Within optB88-vdW//rev-vdW-DF2, Ru(CO)₃(ads) on O-precovered Ru(0001) with an O areal density of 7.9 × 10^14 cm⁻² (1.02 nm² cell) (remark: the same calculation in rev-vdW-DF2 missed its lab check on clean surfaces; a ligand is bound by another atom than usual) is found to have an E_ads − E_ads(clean surface), positive if weaker of 1.30 eV.